orthorhombic BaZr2As (space group Cmcm, No. 63) by r²SCAN -> volume 31 Å³ per atom
orthorhombic BaLu2O4 (space group Cmcm, No. 63) by r²SCAN -> volume 15 Å³ per atom